DFT results

NaAuPbSe$_2$ (P$\bar{1}$, No. 2) by DFT-HSE06 -> computed widest band gap in the vicinity of the Fermi level 1.429 eV, computed energy of the lowest unoccupied state relative to the highest occupied state 1.429 eV
Ga$_7$Te$_{10}$ (R32, No. 155), Si$_{Te}$ center (site 5 of 5), 1 in 20 by RS-DDH -> computed widest band gap in the vicinity of the Fermi level 1.193 eV, computed energy of the lowest unoccupied state relative to the highest occupied state 1.193 eV
K₃MnH₅ (I4/mcm), Va_H⁰ (1-fold site), supercell of 36 atoms by DD-RSH-CAM (remark: not the ground state) -> computed widest band gap in the vicinity of the Fermi level 2.524 eV, computed energy of the lowest unoccupied state relative to the highest occupied state 2.317 eV, net spin magnetisation per cell 19 μB, maximum atom-resolved spin moment 3.955 μB
Cd$_4$ZnSeTe$_4$ (Cm, No. 8) by DFT-HSE06 -> computed widest band gap in the vicinity of the Fermi level 1.498 eV, computed energy of the lowest unoccupied state relative to the highest occupied state 1.498 eV
Ba$_3$ZnN$_2$O (P4/mmm, No. 123), Ge$_{N}$ center, 1 in 8 by HISS -> computed widest band gap in the vicinity of the Fermi level 0.997 eV, computed energy of the lowest unoccupied state relative to the highest occupied state 0.000 eV, net spin magnetisation per cell 1 μB, maximum atom-resolved spin moment 0.207 μB
RbSnCl$_2$I (P$\bar{1}$, No. 2), neutral V$_{Cl}$ center, 30-atom cell by sX-LDA -> computed widest band gap in the vicinity of the Fermi level 1.315 eV, computed energy of the lowest unoccupied state relative to the highest occupied state 0.859 eV, net spin magnetisation per cell 1 μB, maximum atom-resolved spin moment 0.313 μB
Sr3MoO6 (P21/c), P substituting for O (site 3 of 3), 1 in 24 by DFT-r2SCAN (remark: doubtful) -> computed widest band gap in the vicinity of the Fermi level 0.853 eV
monoclinic InVO$_4$ (C2/m, No. 12), P$_{O}$ center (site 1 of 5), 1 in 32 by DFT-PBEsol -> computed widest band gap in the vicinity of the Fermi level 1.928 eV, computed energy of the lowest unoccupied state relative to the highest occupied state 0.243 eV
InGa3Se3S, sheet by DFT-HSE06 -> computed widest band gap in the vicinity of the Fermi level 2.693 eV, computed energy of the lowest unoccupied state relative to the highest occupied state 2.693 eV
ScInN$_2$ (Pmmm, No. 47), neutral Li$_{i}$ center, 24-atom cell by DFT-r2SCAN -> computed widest band gap in the vicinity of the Fermi level 1.531 eV, computed energy of the lowest unoccupied state relative to the highest occupied state 0.000 eV
rhombohedral perovskite LaAlO$_3$, W$_{Al}$ center, 1 in 8 by DFT (LDA) -> computed widest band gap in the vicinity of the Fermi level 2.897 eV, computed energy of the lowest unoccupied state relative to the highest occupied state 0.487 eV [observed: undoped LaAlO3 (perovskite, R-3c): band gap = 5.6 eV]
pyrochlore Bi$_2$Pt$_2$O$_7$ by DFT-r2SCAN -> computed widest band gap in the vicinity of the Fermi level 1.029 eV, computed energy of the lowest unoccupied state relative to the highest occupied state 1.029 eV
InAl$_5$P$_2$Sb$_4$ (P1, No. 1), neutral V$_{P}$ center (next to 3 Al and 1 In), 36-atom cell by DFT-HSE06 -> computed widest band gap in the vicinity of the Fermi level 0.392 eV, computed energy of the lowest unoccupied state relative to the highest occupied state 0.000 eV
δ′-SrSiO$_3$ (P2$_1$/c, No. 14), H$_{O}$ center (site 3 of 6), 1 in 24 by DFT-PBEsol -> computed widest band gap in the vicinity of the Fermi level 2.619 eV, computed energy of the lowest unoccupied state relative to the highest occupied state 1.153 eV
Pb$_6$SSe$_4$Te (P1, No. 1), neutral Te$_{Se}$ center (site 4 of 4), 36-atom cell by CAM-B3LYP -> computed widest band gap in the vicinity of the Fermi level 3.272 eV, computed energy of the lowest unoccupied state relative to the highest occupied state 3.272 eV
Sb2AsS2 (C2/m) by HSE06+D3(BJ) -> computed widest band gap in the vicinity of the Fermi level 0.387 eV, computed energy of the lowest unoccupied state relative to the highest occupied state 0.387 eV